Formula & Symmetry & Case & Functional & Remark & Result \\
\hline
intermetallic Al3Y & P63/mmc & substitutional Y on the Al sublattice paired with a single Al vacancy & RPBE & the same calculation in r2SCAN missed its lab check on diffusion in compounds & activation energy for migration within the ab plane 2.26 eV; activation energy for diffusion in the basal plane (formation + migration), stoichiometric crystal at 300 °C 5.33 eV; c-axis migration barrier 1.35 eV; activation energy for diffusion along c (formation + migration), stoichiometric crystal at 300 °C 4.42 eV \\
SiBr2I* dissociation to SiBr2* + I* over the hexagonal MoSi2(10-11) surface with Si termination & - & - & harmonic transition-state theory on RPBE//rev-vdW-DF2 & the surface itself rearranges & decadic logarithm of the forward rate coefficient in s⁻¹ at 200 °C 12.0; decadic logarithm of the forward rate coefficient in s⁻¹ at 300 °C 12.2; decadic logarithm of the forward rate coefficient in s⁻¹ at 400 °C 12.3; log10 k_b (s⁻¹ per site, unit coverages) at 300 °C 5.3 \\
alpha-SnO & - & Re on Sn's site & r²SCAN+rVV10 with HSE06 band edges & a charge may not be stable; this method missed its lab check & max. stable charge state q 1 e; q_min (lowest stable charge state) 0.00 e \\
amorphous In-Ga-Zn oxide (In:Ga:Zn = 4:2:3) & - & O atom (bonded to 1 In and 3 Zn; 3.15 Å from the defect) at interstitial H (charge +1; as a hydroxyl; nearest metals Ga at 2.3 Å, Zn at 2.4 Å, Ga at 2.8 Å, In at 3.1 Å and Zn at 3.2 Å) & DFT-r2SCAN & such values missed their lab check; a learned potential made the glass; the sign means little, as η is near 1 & NQCC C_Q for ¹⁷O 1.88 MHz; electric field gradient asymmetry parameter 0.96 \\
single Cu adatom on a single pseudomorphic layer of Ag on W(110) & - & - & transition-state theory on RPBE with r²SCAN+rVV10's prefactor & not checked against measurements; the clean slab's structure differs between functionals; the added element's arrangement is assumed & rate constant k_hop(25 °C) per path, easiest direction 1.3e+08 s⁻¹; rate constant k_hop(100 °C) per path, easiest direction 9.2e+08 s⁻¹; rate constant k_hop(250 °C) per path, easiest direction 8.5e+09 s⁻¹; rate constant k_hop(400 °C) per path, easiest direction 2.9e+10 s⁻¹ \\
otherwise H-passivated Si(001)-2×1 surface with non-rebonded SB steps & - & reaction SiH3Cl(g) → SiH2Cl* + H* (dissociative adsorption) at two neighbouring atoms of a step's edge (bare Si and bare Si), lateral cell area of 4.73 nm² & RPBE//r²SCAN+rVV10 & r2SCAN+rVV10 missed its lab check on barriers; a spin crossing wasn't calculated; its electronic state is in doubt & barrier height referenced to the adsorbed state 0.18 eV; ΔE‡ measured from the infinitely separated reactants 0.39 eV; reverse barrier 2.04 eV; max(E_j − E_i) over all states i and later states j of the reaction path 0.39 eV \\
bare (0001)-oriented cobalt surface & - & surface Co atom (bonded to 9 Co, and to C of the adsorbate; 0.2 Å above the adsorbate-free surface's top heavy atom; one of 2 alike) beside reacted W(CO)6 (split into C5O5W (on Co) and CO (on Co)), coverage = 1.19/nm2 & r²SCAN+rVV10 & other products may be lower & shortest Co–Co bond length 2.46 angstrom; longest Co–Co bond length 2.57 angstrom; Co–C(ads) bond length 2.00 angstrom \\
gas-phase reaction BiH2(NHMe) → BiH3 + HN=CH2 & - & - & transition-state theory on CCSD(T)//PBE0-D3(BJ) & not checked against measurements & log10 of the high-pressure-limit rate constant in s⁻¹ at 200 °C -18.9; log10 of the high-pressure-limit rate constant in s⁻¹ at 300 °C -13.3; log10 of the high-pressure-limit rate constant in s⁻¹ at 400 °C -9.3 \\
Ta solute at the Σ5(310)[001] STGB in bcc Mo & - & one segregated atom for every 0.78 nm² of boundary & DFT-r2SCAN & only its sign was checked against measurements & Δ(2γ_int) per solute atom in the Rice-Wang model, solute at its most stable site on either fracture surface (negative = embrittling) -0.02 eV; change in work of separation per area, solute in the most favourable surface site on either side of the fracture 0.00 J/m^2 \\
bare (111)-oriented aluminum surface & - & N atom (bonded to 3 H, and to Al of the surface) of intact adsorbed NH3, coverage = 0.91/nm2 & RPBE ΔSCF on r²SCAN+rVV10 geometries & its lab check passed, but had no case like this & N 1s core-level binding energy relative to E_F (calibrated against one experimental peak) 400.71 eV \\
reaction IrCl(CO)3(g) + 1/2 chd(g) → Ir(s) + 1/2 C6H6(g) + 3 CO(g) + HCl(g) & - & chd: 1,3-cyclohexadiene & rev-vdW-DF2 & this method missed its lab check, putting depositions too far uphill & electronic energy change of the reaction, ΔE 1.84 eV; Gibbs free energy change at 200 °C for gaseous reactants and products each at 1 bar -0.31 eV; Gibbs free energy change at 300 °C for gaseous reactants and products each at 1 bar -0.70 eV; Gibbs free energy change at 400 °C for gaseous reactants and products each at 1 bar -1.10 eV \\
the aqueous cleavage of the Si-N bond of Si(OH)2-NH in the ring Si(OH)2NH(SiH2NH) (a cluster model of silicon nitride) by HF with H3O⁺ & - & 3 further explicit waters, etchant at 1 mol/L, its parts already together, an alternative to the lowest path found, associative path & PBE0-D3(BJ)/SMD//B3LYP-D4 & this method missed its lab check; rough, as a constrained structure stands in for a saddle; ωB97M-V's Si-N barriers are far below those from measured etch rates & activation free energy at 25 °C (largest rise from the reactants or any earlier minimum) 20.3 kJ/mol \\
surface reaction AlH(CH3)2(ads) → Al(CH3)2(ads) + H(ads) on Al3Sc(111) (Al/Sc termination, Al precoverage 16.4 nm⁻²) & - & lateral cell area: 1.16 nm² & rev-vdW-DF2 & this method missed its lab check on clean surfaces' barriers; the surface itself rearranges; the layer rearranges into a lower form than its reference; an adsorbed state may be short-lived; the barrier may be too high, as the path starts above the reactants' lowest state; counts from the reactant's rearranged layer & activation energy from the adsorbed reactant 0.46 eV; E_a,rev (from separately adsorbed products) 0.27 eV \\
rhombohedrally stacked H-MoTe2 bilayer (AbA/BcB from bottom to top) & - & P = 0.5 GPa along the layer normal, ABC notation starting at the bottom, uppercase for anion sites & rev-vdW-DF2 with spin-orbit coupling & not checked against measurements & calculated electronic band gap 0.90 eV \\
metal-insulator-metal stack (amorphous SiO2, Mo(110) electrodes, O excess of 1.8 atoms/nm²) & - & Si atom (bonded to 3 O at 1.66 to 1.72 Å and 1 Mo at 2.63 Å; 2.3 Å into the amorphous SiO2 from the electrode's outer plane) in a stack & LAK ΔSCF on r²SCAN geometries & atoms' shifts narrowly missed their lab check; one small model of the interface; the stack has a lower, rebuilt form; the shift's zero is unsure by a few tenths of an eV; the frozen core made Si's shifts 12% too large in test molecules & Si 2p BE shift (reference: mean peak position in amorphous SiO2, 3–5.5 Å from the metal) -1.73 eV \\
interstitial H inside the layer in free-standing monolayer 1T-PtSe2 & - & - & DFT-HSE06 & a charge is only barely stable & equilibrium charge state at midgap 0.00 e; upper limit of the stable charge-state range 1 e; q_min (stable charge states) -1 e \\